Computed values

Crystal; Theory; Remark; Result
Fm-3m Al(100) on F-43m ZrCoBi(100); r2SCAN+rVV10; this method failed a lab check: work of separation; W_sep 2.66 J/m^2
Y₂C(0001)/Ti₂AlN(0001); r2SCAN+rVV10; -; "W_sep 3.06 J/m^2; shortest interfacial contact distance 3.05 angstrom; contact potential difference Φ(film) − Φ(substrate) -0.821 eV"
cubic CdS(110)/MgAl₂O₄(110); r2SCAN+rVV10; -; "W_sep 0.994 J/m^2; shortest interfacial contact distance 2.27 angstrom; dipole potential step across the interface 0.395 eV"
Ni₃Si(111)/GaS(0001); r2SCAN+rVV10; this method failed a lab check: work of separation; W_sep 0.600 J/m^2